Q: What does r²SCAN give for an O atom (bonded to 3 In and 1 Zn; to 3 In without the defect; 3.36 Å from the defect) at an O vacancy holding one H (charge -1; as H on metal; the missing O was bonded to 4 In; nearest metals In at 1.7 Å, In at 2.2 Å, In at 2.3 Å, In at 2.6 Å and In at 3.7 Å) in amorphous In-Ga-Zn oxide (In:Ga:Zn = 5:1:6) (remark: not checked against measurements; a learned potential made the glass; it may ionize in a larger cell; metals trap two of the electrons, and in HSE06 such forms are almost never as stable as charge +1; without the cell's charged background, about 0.2 eV higher per unit of positive charge; with the core hole its sign may differ)?
A: The O 1s binding energy shift in the initial-state approximation, relative to the O mean in the pristine film is -0.39 eV and the O 1s BE shift (initial state only, same atom, defective minus pristine) is -0.02 eV.

Q: What does r²SCAN give for an O atom (bonded to 2 In and 1 Zn; to 2 In and 2 Zn without the defect; 3.02 Å from the defect) at an O vacancy holding two H (charge 0; as two H on metals; the missing O was bonded to 2 Ga and 2 Zn; nearest metals Ga at 1.8 Å, Zn at 2.1 Å, Ga at 2.7 Å, Zn at 2.7 Å and Zn at 3.6 Å) in amorphous InGaZnO4 of low density (5.24 g/cm³) (remark: not checked against measurements; a learned potential made the glass; includes a lasting rearrangement of the glass; with the core hole its sign may differ)?
A: The O 1s binding energy shift in the initial-state approximation, relative to the O mean in the pristine film is -0.34 eV and the O 1s BE shift (initial state only, same atom, defective minus pristine) is -0.19 eV.

Q: What does r²SCAN give for an O atom (bonded to 1 Ga and 3 Zn; 3.18 Å from the defect) at an O vacancy holding one H (charge -1; as H on metal; the missing O was bonded to 1 In and 3 Zn; nearest metals Ga at 1.5 Å, In at 1.8 Å, Zn at 2.5 Å, Zn at 2.6 Å and Zn at 3.3 Å) in amorphous In-Ga-Zn oxide (In:Ga:Zn = 1:1:4) (remark: not checked against measurements; a learned potential made the glass; metals trap two of the electrons, and in HSE06 such forms are almost never as stable as charge +1; without the cell's charged background, about 0.2 eV higher per unit of positive charge; with the core hole its sign may differ)?
A: The O 1s binding energy shift in the initial-state approximation, relative to the O mean in the pristine film is -0.29 eV and the O 1s BE shift (initial state only, same atom, defective minus pristine) is 0.01 eV.

Task: estimate the r²SCAN result for an O atom (bonded to 2 In and 1 Ga; 3.44 Å from the defect) at an O vacancy (charge 0; the missing O was bonded to 2 In and 1 Ga; nearest metals Ga at 1.6 Å, In at 2.2 Å, In at 2.6 Å, Ga at 3.0 Å and In at 3.6 Å) in amorphous oxide of In and Ga in the atomic ratio 3:1 (remark: not checked against measurements; a learned potential made the glass; with the core hole its sign may differ).
Answer: O 1s binding energy shift in the initial-state approximation, relative to the O mean in the pristine film 0.18 eV and O 1s BE shift (initial state only, same atom, defective minus pristine) -0.02 eV

Task: estimate the r²SCAN result for an O atom (bonded to 2 In and 1 Zn; 3.96 Å from the defect) at interstitial H (charge -1; as H on metal; nearest metals In at 2.0 Å, In at 2.0 Å, Zn at 2.4 Å, Zn at 2.8 Å and In at 3.6 Å) in a-In–Ga–Zn–O with cation ratio In:Ga:Zn = 5:1:3 (remark: not checked against measurements; a learned potential made the glass; usually not the lowest form at this charge; without the cell's charged background, about 0.2 eV higher per unit of positive charge; with the core hole its sign may differ).
Answer: O 1s binding energy shift in the initial-state approximation, relative to the O mean in the pristine film -0.65 eV and O 1s BE shift (initial state only, same atom, defective minus pristine) 0.11 eV

Task: estimate the r²SCAN result for an O atom (bonded to 1 In, 2 Ga and 1 Zn; to 1 In and 2 Ga without the defect; 3.80 Å from the defect) at an O vacancy holding two H (charge +2; as one H on metal and a hydroxyl; the missing O was bonded to 1 In, 2 Ga and 1 Zn; nearest metals Zn at 1.8 Å, In at 2.0 Å, Ga at 2.4 Å, Ga at 2.8 Å and Ga at 3.2 Å) in a-In–Ga–Zn–O with cation ratio In:Ga:Zn = 1:2:1 (remark: not checked against measurements; a learned potential made the glass; includes a lasting rearrangement of the glass; without the cell's charged background, about 0.2 eV higher per unit of positive charge; with the core hole its sign may differ).
Answer: O 1s binding energy shift in the initial-state approximation, relative to the O mean in the pristine film 0.01 eV and O 1s BE shift (initial state only, same atom, defective minus pristine) -0.16 eV

Task: estimate the r²SCAN result for an O atom (bonded to 2 In and 2 Zn; 3.35 Å from the defect) at interstitial H (charge -1; as H on metal; nearest metals Ga at 1.7 Å, In at 1.9 Å, Zn at 2.7 Å, In at 3.1 Å and Zn at 3.2 Å) in a-In–Ga–Zn–O with cation ratio In:Ga:Zn = 1:1:2 (remark: not checked against measurements; a learned potential made the glass; usually not the lowest form at this charge; without the cell's charged background, about 0.2 eV higher per unit of positive charge; with the core hole its sign may differ).
Answer: O 1s binding energy shift in the initial-state approximation, relative to the O mean in the pristine film 0.01 eV and O 1s BE shift (initial state only, same atom, defective minus pristine) 0.19 eV

Q: What does r²SCAN give for an O atom (bonded to 2 In and 2 Ga; 2.50 Å from the defect) at an O vacancy holding one H (charge -1; as H on metal; the missing O was bonded to 3 In and 1 Ga; nearest metals Ga at 1.4 Å, In at 2.0 Å, In at 2.5 Å, In at 3.6 Å and Ga at 3.9 Å) in amorphous In-Ga-Zn oxide (In:Ga:Zn = 3:1:1) (remark: not checked against measurements; a learned potential made the glass; metals trap two of the electrons, and in HSE06 such forms are almost never as stable as charge +1; without the cell's charged background, about 0.2 eV higher per unit of positive charge; with the core hole its sign may differ)?
A: The O 1s binding energy shift in the initial-state approximation, relative to the O mean in the pristine film is -0.13 eV and the O 1s BE shift (initial state only, same atom, defective minus pristine) is -0.24 eV.

Q: What does r²SCAN give for an O atom (bonded to 1 In and 3 Zn; 3.10 Å from the defect) at an O vacancy (charge 0; the missing O was bonded to 2 In and 2 Zn; nearest metals Zn at 1.6 Å, In at 2.0 Å, Zn at 2.1 Å, In at 2.3 Å and Zn at 3.4 Å) in amorphous oxide of In and Zn in the atomic ratio 1:1 (remark: not checked against measurements; a learned potential made the glass; it may ionize in a larger cell; with the core hole its sign may differ)?
A: The O 1s binding energy shift in the initial-state approximation, relative to the O mean in the pristine film is 0.36 eV and the O 1s BE shift (initial state only, same atom, defective minus pristine) is 0.10 eV.

Q: What does r²SCAN give for an O atom (bonded to 3 In; 3.55 Å from the defect) at interstitial H (charge +1; as a hydroxyl; nearest metals In at 2.4 Å, Zn at 2.5 Å, In at 2.6 Å, Zn at 2.9 Å and In at 3.2 Å) in amorphous oxide of In and Zn in the atomic ratio 5:1 (remark: not checked against measurements; a learned potential made the glass; without the cell's charged background, about 0.2 eV higher per unit of positive charge; with the core hole its sign may differ)?
A: The O 1s binding energy shift in the initial-state approximation, relative to the O mean in the pristine film is -0.35 eV and the O 1s BE shift (initial state only, same atom, defective minus pristine) is 0.15 eV.

Q: What does r²SCAN give for an O atom (bonded to 3 In and 1 Ga; 2.87 Å from the defect) at an O vacancy (charge +2; the missing O was bonded to 3 In and 1 Ga; nearest metals Ga at 2.1 Å, In at 2.2 Å, In at 2.6 Å, In at 2.6 Å and Ga at 3.3 Å) in amorphous oxide of In and Ga in the atomic ratio 2:1 (remark: not checked against measurements; a learned potential made the glass; without the cell's charged background, about 0.2 eV higher per unit of positive charge; with the core hole its sign may differ)?
A: The O 1s binding energy shift in the initial-state approximation, relative to the O mean in the pristine film is 0.82 eV and the O 1s BE shift (initial state only, same atom, defective minus pristine) is 0.26 eV.

Task: estimate the r²SCAN result for an O atom (bonded to 4 In; 2.66 Å from the defect) at interstitial H (charge -1; as H on metal; nearest metals Zn at 1.6 Å, In at 1.9 Å, In at 2.4 Å, In at 3.1 Å and In at 3.2 Å) in a-In–Ga–Zn–O with cation ratio In:Ga:Zn = 4:2:3 (remark: not checked against measurements; a learned potential made the glass; usually not the lowest form at this charge; includes a lasting rearrangement of the glass; without the cell's charged background, about 0.2 eV higher per unit of positive charge; with the core hole its sign may differ).
Answer: O 1s binding energy shift in the initial-state approximation, relative to the O mean in the pristine film -0.16 eV and O 1s BE shift (initial state only, same atom, defective minus pristine) 0.01 eV

Q: What does r²SCAN give for an O atom (bonded to 3 Ga; 2.45 Å from the defect) at an O vacancy holding one H (charge -1; as H on metal; the missing O was bonded to 3 Ga; nearest metals Ga at 1.7 Å, Ga at 1.9 Å, Ga at 2.3 Å, Ga at 3.4 Å and Ga at 3.6 Å) in amorphous Ga2O3 (remark: not checked against measurements; a learned potential made the glass; metals trap two of the electrons, and in HSE06 such forms are almost never as stable as charge +1; without the cell's charged background, about 0.2 eV higher per unit of positive charge; with the core hole its sign may differ)?
A: The O 1s binding energy shift in the initial-state approximation, relative to the O mean in the pristine film is 0.32 eV and the O 1s BE shift (initial state only, same atom, defective minus pristine) is -0.58 eV.

Q: What does r²SCAN give for an O atom (bonded to 4 In; 2.71 Å from the defect) at interstitial H (charge +1; as a hydroxyl; nearest metals Zn at 2.2 Å, In at 2.6 Å, In at 2.7 Å, In at 2.8 Å and In at 2.9 Å) in a-In–Ga–Zn–O with cation ratio In:Ga:Zn = 10:1:1 (remark: not checked against measurements; a learned potential made the glass; without the cell's charged background, about 0.2 eV higher per unit of positive charge; with the core hole its sign may differ)?
A: The O 1s binding energy shift in the initial-state approximation, relative to the O mean in the pristine film is 0.03 eV and the O 1s BE shift (initial state only, same atom, defective minus pristine) is 0.05 eV.

Task: estimate the r²SCAN result for an O atom (bonded to 1 In, 1 Ga and 1 Zn; 2.74 Å from the defect) at an O vacancy (charge +2; the missing O was bonded to 1 In and 2 Ga; nearest metals Ga at 2.6 Å, In at 2.7 Å, Ga at 3.1 Å, Ga at 3.3 Å and Zn at 3.4 Å) in a-In–Ga–Zn–O with cation ratio In:Ga:Zn = 1:4:1 (remark: not checked against measurements; a learned potential made the glass; includes a lasting rearrangement of the glass; without the cell's charged background, about 0.2 eV higher per unit of positive charge; with the core hole its sign may differ).
Answer: O 1s binding energy shift in the initial-state approximation, relative to the O mean in the pristine film 0.15 eV and O 1s BE shift (initial state only, same atom, defective minus pristine) 0.32 eV

Q: What does r²SCAN give for an O atom (bonded to 2 Ga and 1 Zn; 3.02 Å from the defect) at an O vacancy holding two H (charge +2; as one H on metal and a hydroxyl; the missing O was bonded to 1 Ga and 3 Zn; nearest metals Ga at 1.7 Å, Zn at 2.1 Å, Zn at 2.2 Å, Zn at 2.7 Å and Ga at 3.0 Å) in a-In–Ga–Zn–O with cation ratio In:Ga:Zn = 1:3:2 (remark: not checked against measurements; a learned potential made the glass; includes a lasting rearrangement of the glass; without the cell's charged background, about 0.2 eV higher per unit of positive charge; with the core hole its sign may differ)?
A: The O 1s binding energy shift in the initial-state approximation, relative to the O mean in the pristine film is -0.18 eV and the O 1s BE shift (initial state only, same atom, defective minus pristine) is 0.24 eV.

Q: What does r²SCAN give for an O atom (bonded to 1 Ga and 2 Zn; to 1 In, 1 Ga and 1 Zn without the defect; 3.02 Å from the defect) at interstitial H (charge -1; as a hydroxyl; nearest metals Zn at 2.4 Å, Ga at 2.5 Å, In at 2.7 Å, In at 2.7 Å and In at 2.7 Å) in a-In–Ga–Zn–O with cation ratio In:Ga:Zn = 2:1:3 (remark: not checked against measurements; a learned potential made the glass; metals trap two of the electrons, and in HSE06 such forms are almost never as stable as charge +1; includes a lasting rearrangement of the glass; without the cell's charged background, about 0.2 eV higher per unit of positive charge; with the core hole its sign may differ)?
A: The O 1s binding energy shift in the initial-state approximation, relative to the O mean in the pristine film is 0.20 eV and the O 1s BE shift (initial state only, same atom, defective minus pristine) is 0.47 eV.

Q: What does r²SCAN give for an O atom (bonded to 2 In and 1 Zn; 3.02 Å from the defect) at interstitial H (charge -1; as H on metal; nearest metals In at 1.8 Å, Zn at 2.1 Å, In at 2.6 Å, Zn at 2.8 Å and In at 3.0 Å) in a-In–Ga–Zn–O with cation ratio In:Ga:Zn = 4:1:1 (remark: not checked against measurements; a learned potential made the glass; usually not the lowest form at this charge; without the cell's charged background, about 0.2 eV higher per unit of positive charge; with the core hole its sign may differ)?
A: The O 1s binding energy shift in the initial-state approximation, relative to the O mean in the pristine film is -0.32 eV and the O 1s BE shift (initial state only, same atom, defective minus pristine) is 0.00 eV.

Task: estimate the r²SCAN result for an O atom (bonded to 2 In and 2 Zn; to 2 In and 1 Zn without the defect; 3.36 Å from the defect) at an O vacancy (charge 0; the missing O was bonded to 1 In and 3 Zn; nearest metals Zn at 1.7 Å, In at 1.9 Å, Zn at 2.1 Å, Zn at 2.4 Å and Zn at 3.2 Å) in amorphous oxide of In and Zn in the atomic ratio 1:3 (remark: not checked against measurements; a learned potential made the glass; it may ionize in a larger cell; with the core hole its sign may differ).
Answer: O 1s binding energy shift in the initial-state approximation, relative to the O mean in the pristine film -0.28 eV and O 1s BE shift (initial state only, same atom, defective minus pristine) -0.04 eV

Task: estimate the r²SCAN result for an O atom (bonded to 2 Ga and 1 Zn; 3.18 Å from the defect) at an O vacancy (charge +2; the missing O was bonded to 1 Ga and 3 Zn; nearest metals Zn at 2.0 Å, Zn at 2.3 Å, Zn at 2.5 Å, Ga at 3.2 Å and Ga at 3.2 Å) in amorphous oxide of Ga and Zn in the atomic ratio 1:1 (remark: not checked against measurements; a learned potential made the glass; includes a lasting rearrangement of the glass; without the cell's charged background, about 0.2 eV higher per unit of positive charge; with the core hole its sign may differ).
Answer: O 1s binding energy shift in the initial-state approximation, relative to the O mean in the pristine film 0.51 eV and O 1s BE shift (initial state only, same atom, defective minus pristine) 0.20 eV

Q: What does r²SCAN give for an O atom (bonded to 1 Ga and 3 Zn; 3.69 Å from the defect) at interstitial H (charge +1; as a hydroxyl; nearest metals Zn at 2.5 Å, Zn at 2.5 Å, Zn at 2.5 Å, Zn at 2.9 Å and Ga at 2.9 Å) in amorphous oxide of Ga and Zn in the atomic ratio 1:2 (remark: not checked against measurements; a learned potential made the glass; without the cell's charged background, about 0.2 eV higher per unit of positive charge; with the core hole its sign may differ)?
A: The O 1s binding energy shift in the initial-state approximation, relative to the O mean in the pristine film is 1.10 eV and the O 1s BE shift (initial state only, same atom, defective minus pristine) is 0.06 eV.

Task: estimate the r²SCAN result for an O atom (bonded to 2 In, 1 Ga and 1 Zn; 3.89 Å from the defect) at interstitial H (charge +1; as a hydroxyl; nearest metals Ga at 2.4 Å, In at 2.5 Å, Zn at 2.6 Å, In at 2.6 Å and Zn at 3.0 Å) in amorphous In-Ga-Zn oxide (In:Ga:Zn = 2:1:1) (remark: not checked against measurements; a learned potential made the glass; without the cell's charged background, about 0.2 eV higher per unit of positive charge; with the core hole its sign may differ).
Answer: O 1s binding energy shift in the initial-state approximation, relative to the O mean in the pristine film -0.11 eV and O 1s BE shift (initial state only, same atom, defective minus pristine) 0.06 eV

Q: What does r²SCAN give for an O atom (bonded to 3 Ga and 1 Zn; 3.14 Å from the defect) at an O vacancy holding one H (charge +1; as H on metal; the missing O was bonded to 1 Ga and 3 Zn; nearest metals Zn at 1.8 Å, Zn at 1.9 Å, Zn at 2.3 Å, Ga at 2.8 Å and Zn at 3.3 Å) in amorphous In-Ga-Zn oxide (In:Ga:Zn = 1:3:6) (remark: not checked against measurements; a learned potential made the glass; without the cell's charged background, about 0.2 eV higher per unit of positive charge; with the core hole its sign may differ)?
A: The O 1s binding energy shift in the initial-state approximation, relative to the O mean in the pristine film is 0.85 eV and the O 1s BE shift (initial state only, same atom, defective minus pristine) is 0.07 eV.

Q: What does r²SCAN give for an O atom (bonded to 3 Zn; 2.86 Å from the defect) at an O vacancy holding one H (charge +1; as H on metal; the missing O was bonded to 4 Zn; nearest metals Zn at 1.7 Å, Zn at 2.1 Å, Zn at 2.8 Å, Zn at 3.2 Å and Zn at 3.6 Å) in amorphous Ga-Zn oxide (Ga:Zn = 1:5) (remark: not checked against measurements; a learned potential made the glass; includes a lasting rearrangement of the glass; without the cell's charged background, about 0.2 eV higher per unit of positive charge; with the core hole its sign may differ)?
A: The O 1s binding energy shift in the initial-state approximation, relative to the O mean in the pristine film is -0.57 eV and the O 1s BE shift (initial state only, same atom, defective minus pristine) is 0.35 eV.